compound & space group & functional & excitonic binding energy E_B from the Mott–Wannier model [eV] & exciton Bohr radius (Wannier-Mott model) [angstrom] \\
\hline
Na3HO & R3c, No. 161 & the Wannier-Mott model (on r2SCAN's masses and permittivity) & 0.747 & 3.3 \\
wulfenite (lead(II) molybdate) & - & the Wannier-Mott model (on r2SCAN's masses and permittivity) & 0.300 & 4.8 \\
Ra2CuAsF2 & P63/mmc & the Wannier-Mott model (on r2SCAN's masses and permittivity) & 0.041 & 28.3 \\
LiNbO3-type zinc tin trioxide & - & the Wannier-Mott model (on r2SCAN's masses and permittivity) & 0.151 & 11.1 \\
K2TiS3 & Cmcm & the Wannier-Mott model (on r2SCAN's masses and permittivity) & 0.368 & 4.4 \\
gallium(II) selenide (GaSe) & C2/m, No. 12 & the Wannier-Mott model (on r2SCAN's masses and permittivity) & 0.084 & 13.7 \\
thallous fluoride (TlF) & P4/nmm, No. 129 & the Wannier-Mott model (on r2SCAN's masses and permittivity) & 0.179 & 9.0 \\
RaCuTeF & P4/nmm, No. 129 & the Wannier-Mott model (on r2SCAN's masses and permittivity) & 0.082 & 14.5 \\
CaSnN2 & R-3m, No. 166 & the Wannier-Mott model (on r2SCAN's masses and permittivity) & 0.046 & 23.8 \\
InGa2S3 & Cm, No. 8 & the Wannier-Mott model (on r2SCAN's masses and permittivity) & 0.065 & 19.7 \\